Simulation summary

compound  space group  theory  result
Cl2H6NP  #12  r2SCAN+D4  density 1.52 g/cm3; energy relative to the most stable decomposition products 47 meV/atom
B3FO4  #14  r²SCAN  enthalpy of formation -2.58 eV per atom
F2OPb2  #137  HSE  calculated minimum direct band gap 4.09 eV
F4H3K  #167  GGA-PBE  magnetization M 0.00 μB per atom